Simulation summary

Within rev-vdW-DF2, the H-transfer step from adsorbed CH2NH2 to the Ru(0001) surface, CH2NH2* → CH2NH* + H* (remark: this method missed its lab check) is found to have a forward barrier E_a,fwd, referenced to the adsorbed reactant of 1.08 eV. the H-transfer step from adsorbed CH2CH to the Mo(110) surface, CH2CH* → C2H2* + H* was studied in optB88-vdW//rev-vdW-DF2 (remark: the same calculation in rev-vdW-DF2 missed its lab check; the saddle is mainly another motion than the bond's breaking), where its forward barrier E_a,fwd, referenced to the adsorbed reactant equals 0.06 eV. the Si-transfer step from adsorbed SiSiSi to the Rh(111) surface, SiSiSi* → Si2* + Si* was studied in r2SCAN+rVV10//rev-vdW-DF2 (remark: the same calculation in rev-vdW-DF2 missed its lab check; an adsorbate's atoms are at most weakly bonded to each other; the slab's lower magnetic state isn't used), where its forward barrier E_a,fwd, referenced to the adsorbed reactant equals 0.17 eV.